## amorphous HfO2 with 6.7 OH per nm², reaction Hf(NMe2)4 → HfC8H24N4(H)* (in which the surface's O-H bond parts, with what it took from the surface in brackets; Hf(NMe2)4 = tetrakis(dimethylamido)hafnium) at a full inhibitor layer of pinacolborane (bound by HBpin + H* → BC6H12O2* + H2; 3.3 per nm²), 1.19 nm² cell
optB88-vdW//r2SCAN+rVV10 results
remark: not checked against measurements; a higher saddle may lie on the way; one patch of a glass that a learned potential made
ETS − E(separated reactants): 2.35 eV
surface reaction barrier starting from the adsorbed state: 3.29 eV